First-principles data

Crystal & Space group & Case & Theory & Remark & Result \\
\hline
HfTiAu2 & P4mm & at 2.5 GPa & r²SCAN & without LO-TO splitting & highest phonon wavenumber at q = 0 (without LO–TO splitting) 260 cm^-1 \\
Y4InAl & P-6m2 & - & GGA-PBEsol & - & calculated electronic band gap 0.00 eV \\
H2Na2S & #15 & - & LDA & - & E_form -0.72 eV atom⁻¹ \\
KHg2InSe4 & I222 & - & GGA-PBEsol & - & V/N 30.1 Å³ per atom \\